Simulation summary

SrCaTi2O6, (100) film, about 8 Å thick
functional: DFT (PBE)
electron affinity: 3.64 eV

C (Fd-3m), (111) face, 4.1 Å film with H-terminated surfaces
functional: DFT-LDA
remark: doubtful: it includes the strain energy of another functional's geometry
surface energy relative to the bulk and H2 molecules: -1.054 J/m²

kawazulite (Bi2SeTe2), freestanding sheet, layer count 3
functional: r2SCAN+D3(BJ)
mean distance to the nearest neighbour: 3.051 Å
height between the outermost atoms: 27.81 Å
mean spacing of the layers: 10.30 Å

ordered In0.75Ga0.25S, freestanding sheet
functional: DFT (PBEsol)
remark: doubtful
ionization potential: 6.43 eV

ordered In0.25Ga0.75P0.5As0.5 (Cm), (010) face, 8.0 Å slab
functional: HSE06@PBE
theoretical smallest direct gap: 2.136 eV

HfTaAlC (P-3m1), In substituting for Al, 1 in 8
functional: DFT (r2SCAN)
density of states within about 0.4 eV of the Fermi level: 0.309 states/eV per atom

AlInN2 (R3m), (11-20) surface, 8.2 Å film
functional: DFT (PBEsol)
theoretical band gap: 0.82 eV
expt.: Al0.5In0.5N (alloy, wurtzite, P63mc): optical gap = 2.56 eV (film, sputtered on sapphire, degenerate n-type 10^20-10^21 cm-3, Burstein-Moss shifted)

ordered Hf0.5Ti0.5N (P4/mmm), Zr dopant on a Hf site, x_Zr = 25%
functional: DFT (PBEsol)
lattice constant a: 3.101 Å
lattice constant c: 4.374 Å
mean distance from the doped site to its 6 nearest neighbours: 2.211 Å
change in volume per atom: 0.649 %

ordered In0.5Al0.5P0.5Sb0.25As0.25 (Pm)
functional: DFT (PBE)
volume: 26.9 Å³ per atom

MgNiO2 (P4/mmm)
functional: DFT (PBEsol)
density of states within about 0.4 eV of the Fermi level: 0.434 states/eV per atom
spin polarisation near the Fermi level: -8.50 %
energy of mixing from MgO and NiO in the Fm-3m structure: -32.54 meV/atom

GeCrTe3 (R-3), freestanding sheet, 1-layer slab
functional: PBE+D3(BJ)
mean distance to the nearest neighbour: 2.593 Å
height between the outermost atoms: 3.454 Å
lattice constant a: 6.795 Å

Si3Ge (Cc)
functional: Tersoff (force field)
energy of mixing from Si and Ge in the Ia-3 structure: 6.224 meV/atom